MgTaVCoIr<sub>2</sub>Sb<sub>3</sub> (space group Cm); r²SCAN; volume per atom 19 Å3/atom
CoGaSn (space group F-43m); r²SCAN; volume per atom 17 Å3/atom